Computed values

Cd4Hg4SSeTe6 (Pmm2, #25)
functional: DFT-r2SCAN
energy of mixing from Cd8SSeTe6 and Hg8SSeTe6 in the Pmm2 structure: 4.434 meV/atom